Simulation summary

With transition-state theory on ωB97M-V//r2SCAN+rVV10, we obtain for MoO2Cl2 adsorbed on a full inhibitor layer of 1,3-dimethylimidazol-2-ylidene (bound by IMe + H* → C5H9N2*; 0.7 per nm²) on a-SiO2 with a surface OH coverage of 4.1 per nm² (surface cell area 1.45 nm²) (remark: not checked against measurements; one patch of a glass that a learned potential made; the slab has a lower form; with estimated vibrations) a Arrhenius activation energy of molecular desorption (400 °C) of 1.51 eV, a log10 of the rate constant of molecular desorption in s⁻¹ (250 °C) of 3.0, a log10 of the rate constant of molecular desorption in s⁻¹ (400 °C) of 6.2 and a log10 of the rate constant of molecular desorption in s⁻¹ (550 °C) of 8.3.
Calculations on an O atom (of a hydroxyl; neighbours Ga at 1.87 Å (which has 4 O), In at 2.13 Å (5 O); H at 1.001 Å; 1.0 Å from the defect) at interstitial H (charge +1; as a hydroxyl; nearest metals In at 2.5 Å, Ga at 2.5 Å, In at 2.6 Å, Ga at 3.0 Å and Ga at 3.0 Å) in amorphous multicomponent oxide with In, Ga and Zn cations in a mole ratio of 1:2:1 with r2SCAN with a full core hole (remark: such values missed their lab check; a learned potential made the glass; includes a lasting rearrangement of the glass) yield a shift of the onset of the O K-edge absorption (relative to the same atom without the defect) of 1.19 eV and a shift of the centroid of the O K-edge absorption (relative to the same atom without the defect) of 1.03 eV.
With transition-state theory with Eckart tunneling on ωB97M-V//ωB97X-D3(BJ), we obtain for the gas-phase addition of SiH2Cl2 to WOCl4 to form W(SiH2ClO)Cl5 (remark: not checked against measurements; may be far slower at low pressure) a log10 of the rate constant in cm³ molecule⁻¹ s⁻¹ (100 °C, high-pressure limit) of -28.7, a log10 of the rate constant in cm³ molecule⁻¹ s⁻¹ (200 °C, high-pressure limit) of -25.9, a log10 of the rate constant in cm³ molecule⁻¹ s⁻¹ (300 °C, high-pressure limit) of -24.0 and a log10 of the rate constant in cm³ molecule⁻¹ s⁻¹ (400 °C, high-pressure limit) of -22.6.
Calculations on orthorhombic barium aluminum silicide (BaAl2Si2) (space group Cmcm, #63) (geometry optimized at the r²SCAN level, axis convention a < c < b) with r2SCAN+SOC yield a product ρλ of resistivity and mean free path (constant mean free path, along a) of 45.0 ×10⁻¹⁶ Ω m², a product ρλ of resistivity and mean free path (constant mean free path, along b) of 55.1 ×10⁻¹⁶ Ω m², a product ρλ of resistivity and mean free path (constant mean free path, along c) of 78.6 ×10⁻¹⁶ Ω m² and a product ρλ of resistivity and mean free path (constant mean free path, from the conductivity's mean over directions) of 56.5 ×10⁻¹⁶ Ω m².
Calculations on an unsupported 8-cation-layer (100) slab cleaved from ferroelectric o-HfO2 (Pca21) (polar c axis, 2 O replaced with F (2 F per O) on each face of a 25 Å² surface cell) with HSE06 on r2SCAN+rVV10 geometries (remark: not checked against measurements; the k-mesh can miss a band edge) yield an electron affinity (from the bulk band edge, mean of both faces) of 4.19 eV.
Calculations on a C atom (bonded to H and C, and to Si of the surface; one of 2 alike) of intact adsorbed C2H2 on bare Pnma-NiSi(010) (shortest cell edge along b) (adsorbed at a surface density of 0.89 × 10¹⁴ per cm²) with PBEsol ΔSCF on r2SCAN+rVV10 geometries (remark: not checked against measurements; the thin slab distorts; the surface is metastable, as it has a lower form) yield a core-level C 1s binding-energy shift (relative to C bonded to H and C in gaseous C2H2, after adding the adsorbate-free surface's work function) of -3.39 eV.
Calculations on cubic intermetallic LiMgAuSn (space group F-43m, #216) (crystal structure from r2SCAN) with r2SCAN+SOC + Boltzmann transport with a constant mean free path (remark: the same calculation in r2SCAN missed its lab check; the lattice has imaginary phonons at 295 K in one or more functionals) yield an apparent carrier density from the size of the mean Hall coefficient at 295 K of 29.4 ×10²² cm⁻³ and a Hall mobility at 295 K per nm of mean free path of 0.0619 cm²/(V s).
Calculations on layered hexagonal (held flat) AlN with Sc on 33.3% of the cation sites, with the dopants filling whole columns along c (stress-free, Al32Sc16N48 cell) with r2SCAN+rVV10 yield a volume per cation site of 21.86 Å³ and a c/a ratio of 1.263.
With harmonic transition-state theory on optB88-vdW//rev-vdW-DF2, we obtain for the bond-breaking step that turns adsorbed SiCl2N(CH3)2 into adsorbed SiClN(CH3)2 plus chlorine adatom on Co/Si-terminated CoSi(100) (remark: the same calculation in rev-vdW-DF2 missed its lab check on barriers) a log10 of the forward rate constant in s⁻¹ (200 °C) of 5.4, a log10 of the forward rate constant in s⁻¹ (300 °C) of 6.7, a log10 of the forward rate constant in s⁻¹ (400 °C) of 7.6 and a log10 of the backward rate constant in s⁻¹ (300 °C, per site at unit coverages) of 9.5.
Calculations on wurtzite AlN with Mg on 16.7% of the cation sites and Hf on 16.7% of the cation sites (stress-free, one quasi-random Al32Mg8Hf8N48 cell) with r2SCAN+rVV10 yield a density of 4.789 g/cm³, an effective polar phonon frequency (perpendicular to c) of 610 cm-1 and an effective polar phonon frequency (along c) of 504 cm-1.
Calculations on gaseous LaCl3(CO) with PBE0-D3(BJ) yield a dipole moment of 0.97 D, a HOMO energy of -8.76 eV, a computed HOMO-LUMO gap of 6.28 eV, a zero-point energy of 24.4 kJ/mol, a standard entropy at 298 K of 423 J/(mol K) and a harmonic wavenumber of the strongest infrared band of 318 cm-1.
Calculations on the reaction of [HfCl2(OH)2(H2O)2] with H⁺ and Cl⁻ in water to give [HfCl3(OH)(H2O)2] and H2O with PBE0-D3(BJ)/SMD//B3LYP-D4 with no outer waters and a literature proton hydration energy (remark: not checked against measurements, and ωB97M-V/SMD's mean absolute error on binding constants is 8.1 log units) yield a log10 of the equilibrium constant at 25 °C of 7.2.
With RPBE, we obtain for orthorhombic intermetallic Ca2MgPd2 (space group Immm, #71) a lattice constant a of 4.3957 Å, a lattice constant b of 6.0339 Å and a lattice constant c of 9.078 Å.
With r2SCAN+rVV10, we obtain for one W adatom on Si(110):H (one H on each surface Si) (any adsorbate–surface reaction included) (remark: this method missed its lab check; it reacts with the surface, and a lower structure may well be missing) a binding energy against the free atom (positive if bound) of 4.82 eV.
With r2SCAN+rVV10, we obtain for CH2 adsorbed on bare TiN(100) (coverage 0.86 per nm², intact) a net Bader charge on the adsorbate of -0.14 e, a work function change on adsorption of 0.07 eV and a magnitude of the adsorbate's Hirshfeld spin moment of 0.00 μB.
Calculations on the dissociation of adsorbed CH2CHC into adsorbed CHCHC and H on Ir(211) with rev-vdW-DF2 (remark: this method missed its lab check) yield an activation barrier from the adsorbed reactant of 0.20 eV.
With PBEsol, we obtain for diffusion of oxygen-site fluorine via oxygen vacancies in monoclinic ZrO2 (path: the lowest for long-range travel within one plane, charge +3) (remark: the pair may not be bound; a rival form or path lies close; not checked against measurements) a migration volume (positive if pressure raises the barrier) of -3.2 Å³, a slope of the migration barrier with tensile biaxial strain in the (001) plane of 15 meV/% and a slope of the migration barrier with tensile strain under uniaxial stress along [100] of 10 meV/%.
Calculations on iodine diffusing interstitially in cubic intermetallic Al3Sc (space group Pm-3m, #221) (at rest I takes a site of Al and pushes that atom out, under 1 bar of I2, as if the solution stayed dilute and no compound formed) with PBEsol + harmonic transition-state theory on rescaled r2SCAN geometries and vibrations (remark: not checked against measurements; the small cell strains the interstitial, raising its energy; the small cell strains the saddle, raising its energy) yield a log10 of the permeability in atoms/(m s) (100 °C) of -69.3, a log10 of the permeability in atoms/(m s) (400 °C) of -30.6 and a log10 of the permeability in atoms/(m s) (800 °C) of -12.6.
With transition-state theory with Eckart tunneling on PBE0-D3(BJ)//ωB97X-D3(BJ), we obtain for the gas-phase reaction Si(CH3)2(N(CH3)2)2 + cyclo[OSiH2OSiH2] → Si(CH3)2(N(CH3)2)(OSiH2OSiH2N(CH3)2) (second reactant: a molecular model of a siloxane ring of two Si; surface modeled: silica) (remark: not checked against measurements; overstated, as the saddle lies below the reactants) a log10 of the rate constant in cm³ molecule⁻¹ s⁻¹ (100 °C, high-pressure limit) of -18.5, a log10 of the rate constant in cm³ molecule⁻¹ s⁻¹ (200 °C, high-pressure limit) of -18.0, a log10 of the rate constant in cm³ molecule⁻¹ s⁻¹ (300 °C, high-pressure limit) of -17.7 and a log10 of the rate constant in cm³ molecule⁻¹ s⁻¹ (400 °C, high-pressure limit) of -17.4.
Calculations on an O atom (bonded to 3 Ga; 3.15 Å from the defect) at an O vacancy holding one H (charge +1; as H on metal; the missing O was bonded to 3 Ga and 1 Zn; nearest metals Ga at 2.1 Å, Zn at 2.2 Å, Ga at 2.4 Å, Ga at 2.5 Å and Ga at 3.1 Å) in low-density amorphous InGaZnO4 (5.53 g/cm³) with LAK on r2SCAN geometries (remark: such values missed their lab check; a learned potential made the glass; the structure isn't a minimum in HSE06) yield a quadrupole coupling C_Q of ¹⁷O of 5.13 MHz.
With optB88-vdW//rev-vdW-DF2, we obtain for the reaction 1/2 [RhCl(CO)2]2(g) + 1/10 Si2H6(g) → Rh(s) + 1/5 SiCl2(g) + 2 CO(g) + 3/5 HCl(g) (remark: this method missed its lab check, putting depositions too far uphill) an electronic reaction energy of 1.56 eV, a reaction free energy with each gas at 1 bar (200 °C) of -0.04 eV, a reaction free energy with each gas at 1 bar (300 °C) of -0.34 eV and a reaction free energy with each gas at 1 bar (400 °C) of -0.64 eV.
With B2GP-PLYP-D3(BJ)//ωB97X-D3(BJ), we obtain for the gas-phase dissociative electron attachment e⁻ + Mo(CO)(CNMe) → Mo(CNMe)⁻ + CO (CNMe: methyl isocyanide) (remark: not checked against measurements; a ground state's spin is unsure) a thermochemical threshold energy at 0 K of 1.22 eV.
Calculations on I atom elimination from MoO2I upon gas-phase electron capture to leave the MoO2⁻ anion with B2GP-PLYP-D3(BJ)//ωB97X-D3(BJ) (remark: not checked against measurements) yield a thermochemical threshold energy at 0 K of 1.52 eV.
Calculations on gaseous Fe(C6H6)(cod) (cod: 1,5-cyclooctadiene) with PBE0-D3(BJ) yield a shortest Fe-C distance (centre to ligand) of 2.037 Å, a longest Fe-C distance (centre to ligand) of 2.092 Å, an intrinsic atomic orbital charge on the central Fe of 0.71 e and a Bader charge on the central Fe of 0.72 e.